- Al1 Zn1 [R3̄m, No. 166], (101̄4) face: DFT (r2SCAN) surface energy 0.72 J/m2
- Be2 Ni1 Rh1 [Fm3̄m, No. 225], (210) face, spin-paired calculation: DFT (r2SCAN) surface energy 2.82 J/m2
- Nb1 Sb8 Te7 U8 [I4mm, No. 107], (001) face: r2SCAN+rVV10 surface energy 0.47 J/m2
- Ir1 Zn1 [P6̄m2, No. 187], (101̄0) face: DFT (r2SCAN) surface energy 1.72 J/m2
- Cr2 Ga1 N1 [P6₃/mmc, No. 194], (101̄1) face: DFT (r2SCAN) surface energy 1.55 J/m2
- WMoC2 [Pmm2], (103) surface: DFT (r2SCAN) surface energy 3.69 J/m2
- Ta2MnFe3 [P63/mmc], (10-11) surface: DFT (r2SCAN) surface energy 2.92 J/m2
- Al11 Ti4 Zn1 [P4mm, No. 99], (114) face: DFT (r2SCAN) surface energy 1.50 J/m2